Calculated properties

When a carbon dopant on an oxygen site (C<sub>O</sub>) in baddeleyite-type hafnium dioxide (on the O site with 3 Hf neighbours at a mean 2.08 Å, net spin 0 μB at charge +6 and 1 μB at charge +5) is calculated with r²SCAN (remark: it has rearranged away from the named sites; one charge is never the lowest (negative U); an unsure charge correction), the mass-weighted lattice relaxation ΔQ between the +6 and +5 charge states is 3.28 amu^½ Å and the ΔR<sub>max</sub> between charge states +6 and +5 is 0.26 Å.